{"formula": "monoclinic TiRu₃O₈", "sg": "P2/m", "case": "-1% biaxial strain in the (001) plane", "xc": "DFT-PBEsol", "lattice constant a [Å]": 4.480, "lattice constant b [Å]": 3.021, "lattice constant c [Å]": 9.126, "density [g/cm³]": 6.441, "mean distance to the nearest neighbour [Å]": 1.939, "shortest distance from O to its first shell of neighbours [Å]": 1.915}
{"formula": "tetragonal magnesium tantalate (MgTa₂O₆)", "sg": "P4₂/mnm", "case": "at 4 GPa", "experiment": "MgTa2O6 (trirutile, P42/mnm) at ambient pressure: a = 4.719, c = 9.2 Å", "xc": "DFT-PBEsol", "lattice constant a [Å]": 4.692, "lattice constant c [Å]": 9.136, "density [g/cm³]": 7.962, "mean distance to the nearest neighbour [Å]": 1.983, "shortest distance from Ta to its first shell of neighbours [Å]": 1.969, "longest distance from Ta to its first shell of neighbours [Å]": 1.989}
{"formula": "trigonal W₂Mo₂SeTe₇", "sg": "P3m1", "xc": "rev-vdW-DF2", "lattice constant a [Å]": 3.504, "lattice constant c [Å]": 27.93, "density [g/cm³]": 8.564, "mean distance to the nearest neighbour [Å]": 2.704, "shortest distance from Mo to its first shell of neighbours [Å]": 2.725, "longest distance from Mo to its first shell of neighbours [Å]": 2.727}
{"formula": "rhombohedral Nb₅C₂N₃", "sg": "R-3m", "case": "+1.2% biaxial strain in the (0001) plane", "xc": "DFT-PBEsol", "lattice constant a [Å]": 3.150, "lattice constant c [Å]": 37.91, "density [g/cm³]": 8.115, "mean distance to the nearest neighbour [Å]": 2.198, "shortest distance from C to its first shell of neighbours [Å]": 2.186, "longest distance from C to its first shell of neighbours [Å]": 2.187}